Calculated properties

Q: What does DFT (r2SCAN) give for hexagonal CrRu$_{5}$B$_{12}$ (#187)?
A: The density is 7.27 g/cm3, the decomposition energy (negative if stable) is 32 meV/atom, the cohesive energy per atom is 6.36 eV per atom and the D(E$_{F}$) is 0.22 per eV per atom.

Q: What does DFT (r2SCAN) give for ErHg3 (P63/mmc)?
A: The density is 14.00 g/cm3, the decomposition energy (negative if stable) is -41 meV/atom and the D(E$_{F}$) is 0.44 per eV per atom.

Task: estimate the r2SCAN+U result for triclinic Ti$_{6}$O$_{11}$ (#1).
Answer: density 4.24 g/cm3 and decomposition energy (negative if stable) 3 meV/atom

Task: estimate the DFT (r2SCAN) result for orthorhombic CaHgTi$_{2}$O$_{6}$ (#31).
Answer: density 6.30 g/cm3, decomposition energy (negative if stable) 43 meV/atom and cohesive energy per atom 5.66 eV per atom

Q: What does r2SCAN+rVV10 give for tetragonal K$_{3}$SrHf$_{2}$W$_{2}$O$_{12}$ (#115)?
A: The density is 7.23 g/cm3, the decomposition energy (negative if stable) is -2 meV/atom, the cohesive energy per atom is 6.40 eV per atom and the D(E$_{F}$) is 0.18 per eV per atom.

Task: estimate the DFT (r2SCAN) result for KSb (Pnma).
Answer: density 3.47 g/cm3, decomposition energy (negative if stable) 46 meV/atom, cohesive energy per atom 2.23 eV per atom and D(E$_{F}$) 0.13 per eV per atom
As measured, KSb (P21/c) has a density of 3.52 g/cm³ (X-ray).

Task: estimate the DFT (r2SCAN) result for cubic CuSi$_{2}$ (#225) (spin-paired calculation).
Answer: density 4.50 g/cm3, cohesive energy per atom 4.16 eV per atom and D(E$_{F}$) 0.313 per eV per atom

Task: estimate the DFT (r2SCAN) result for monoclinic YSc$_{5}$N$_{6}$ (#12).
Answer: density 4.61 g/cm3, decomposition energy (negative if stable) 39 meV/atom and cohesive energy per atom 6.52 eV per atom

Task: estimate the DFT (r2SCAN) result for CsSbTeO6 (Imma).
Answer: density 5.93 g/cm3, decomposition energy (negative if stable) -85 meV/atom and cohesive energy per atom 4.03 eV per atom

Task: estimate the DFT (r2SCAN) result for cubic LiAg$_{3}$ (#221).
Answer: density 8.30 g/cm3, decomposition energy (negative if stable) 6 meV/atom, cohesive energy per atom 2.66 eV per atom and D(E$_{F}$) 0.28 per eV per atom

Q: What does DFT-PBEsol give for hexagonal CaYOs$_{4}$ (#186)?
A: The density is 14.12 g/cm3, the decomposition energy (negative if stable) is 58 meV/atom and the D(E$_{F}$) is 0.97 per eV per atom.

Q: What does DFT (r2SCAN) give for cubic ScOs (#221)?
A: The density is 11.86 g/cm3, the cohesive energy per atom is 6.42 eV per atom and the D(E$_{F}$) is 1.133 per eV per atom.

Q: What does DFT (r2SCAN) give for tetragonal Cu$_{3}$Hg$_{2}$Ga$_{3}$Sn$_{4}$Se$_{16}$ (#81)?
A: The density is 5.71 g/cm3, the decomposition energy (negative if stable) is 29 meV/atom and the cohesive energy per atom is 3.10 eV per atom.

Task: estimate the DFT (r2SCAN) result for orthorhombic FeAlN$_{2}$ (#33).
Answer: density 4.23 g/cm3, decomposition energy (negative if stable) 62 meV/atom and cohesive energy per atom 5.29 eV per atom

Task: estimate the r2SCAN+rVV10 result for tetragonal Ga$_{2}$Te$_{5}$ (#126).
Answer: density 5.80 g/cm3, decomposition energy (negative if stable) 25 meV/atom and cohesive energy per atom 2.92 eV per atom
In the lab, Ga2Te5 (tetragonal, I4/m) shows a density of 5.85 g/cm³ (single crystal, directly measured density).

Task: estimate the DFT (r2SCAN) result for tetragonal Be$_{2}$PdSe$_{3}$ (#131).
Answer: density 5.35 g/cm3, decomposition energy (negative if stable) 28 meV/atom and cohesive energy per atom 3.94 eV per atom